hexagonal cobalt monoboride (space group P-6m2), on the lattice of RuB / DFT (LDA) / net magnetization 0.0 μB/atom
rhombohedral Hg3CdS4 (space group R3m), +0.8% uniaxial strain along [1-100] / Stillinger-Weber (force field) / cell volume per atom 25 A^3/atom